Simulation summary

Within PBEsol, C$_3$Nb$_4$Si MAX phase (uniaxial strain ∥ [0001]: -2%) (remark: doubtful) is found to have an electronic DOS in a window of about ±0.4 eV centered on the Fermi energy of 0.379 states/eV per atom and a ΔE vs. the undeformed cell of 3.365 meV/atom.
Be$_3$CaO$_8$ (space group R-3) was studied in SevenNet-l3i5 (machine-learned potential), where its lowest optical phonon frequency at Γ (imaginary shown as negative) equals -200.3 cm⁻¹.
Within optB86b-vdW, AlFe$_2$W (space group I4/mmm) is found to have a magnetic moment of 0.00 Bohr magnetons per atom.
WMoS3Se (space group P3m1) (-4.5% uniaxial strain along [0001], other dimensions held) was studied in PET-OMat-S+D3(BJ) (machine-learned potential), where its ΔE vs. the undeformed cell equals 8.511 meV/atom and its uniaxial stress (+ tensile, − compressive) equals -3.772 GPa.